DFT results

Formula  Symmetry  Functional  Remark  Net magnetic moment [μB per atom]
La2SrTe4  I-42d  r2SCAN+rVV10  -  0.0
GeV3O9  I4cm  r2SCAN+U  the magnetic order is undecided  0.0
SnLaBO5  P31  hybrid DFT (HSE06)  -  0.0
Ca3Ag4  R-3  DFT (r2SCAN)  -  0.0